According to DFT (PBEsol), Pr2Ti2O5S2 (I4/mmm) has a formation energy of -2.94 eV/atom.
According to RPA@r2SCAN, cubic Cu$_{2}$C (Fm$\bar{3}$m, No. 225) has a formation energy of 0.92 eV/atom.
At the HSE06 hybrid DFT level, monoclinic Al$_{2}$Cu$_{2}$Te$_{3}$S (C2, No. 5) shows a formation energy of -0.60 eV/atom.
According to HSE06+D3(BJ), Bi2OTe2 (C2/m) has a formation energy of -0.51 eV/atom.